With SCAN+rVV10, we obtain for Pt3STe5 (R3) an E_form of -0.51 eV atom⁻¹. With SCAN+rVV10, we obtain for intermetallic TiCuIn (P63/mmc, #194) an E_form of -0.21 eV atom⁻¹. With MACE-MPA-0 (machine-learned potential), we obtain for the scandium indium gold oxide ScIn2AuO6 (P-1, #2) an E_form of -1.78 eV atom⁻¹. With PET-OMAD-S (machine-learned potential), we obtain for ordered MgS0.2Se0.8 (Immm, #71) an E_form of -1.30 eV atom⁻¹. With rVV10, we obtain for SbClBr2 (P1, #1) (remark: doubtful: it relaxed to a cell whose proportions differ from the given one's by over 8%) an E_form of -0.94 eV atom⁻¹. With PBEsol, we obtain for the lanthanum rhodium gallium germanide LaRh2GaGe (I4mm, #107) an E_form of -0.89 eV atom⁻¹. With LDA, we obtain for the tin cadmium zinc oxide SnCdZnO3 (P-3m1, #164) (remark: doubtful: it includes the strain energy of another functional's geometry) an E_form of -1.27 eV atom⁻¹. With HSE06, we obtain for La6As2SbBiP2 (C2/m, #12) an E_form of -1.62 eV atom⁻¹. With rMS-RPBEl, we obtain for the calcium lead telluride Ca4PbTe5 (I4/mmm, #139) (remark: doubtful: it includes the strain energy of another functional's geometry) an E_form of -1.42 eV atom⁻¹. Calculations on ZrPt3S5Te3 (P3m1, #156) with HSE06+D3(BJ) (remark: doubtful: it includes the strain energy of another functional's geometry) yield an E_form of -0.66 eV atom⁻¹. Calculations on the lanthanum copper indium silicide LaCuIn2Si (Imm2, #44) with LDA (remark: doubtful: it includes the strain energy of another functional's geometry) yield an E_form of -0.30 eV atom⁻¹. With PET-MAD-S 1.6 (machine-learned potential), we obtain for CaAuMgSi2 (I-4m2) an E_form of -0.50 eV atom⁻¹. Calculations on the cesium gold chloride Cs2AuCl (Cmcm, #63) with PBEsol yield an E_form of -1.11 eV atom⁻¹. Calculations on half-Heusler NiYSb with SCAN (remark: doubtful: it includes the strain energy of another functional's geometry) yield an E_form of -1.01 eV atom⁻¹. With PET-OMat-S (machine-learned potential), we obtain for Fe2BaSbAs (I4mm, #107) an E_form of -0.37 eV atom⁻¹. Calculations on intermetallic TiZnBi (I4/mmm, #139) with LDA (remark: doubtful: it includes the strain energy of another functional's geometry) yield an E_form of -0.20 eV atom⁻¹.